Calculated properties

We ran HSE03 on Ge2VSbS5 in P3m1 and found that its magnetic moment per atom is 0.22 μ_B/atom.
In experiments on unstrained HfO2 (phase not stated), the smallest direct gap is 5.9 eV. When HfO2 in Pca21 (+1.6% uniaxial strain along [010]) is calculated with HSE06@PBE, the theoretical minimum direct band gap is 6.614 eV.